Simulation summary

NaSmSe2 in R-3m
functional: HSE06
remark: 4f levels left out
calculated least direct gap: 3.44 eV
calculated band gap with spin-orbit coupling: 2.38 eV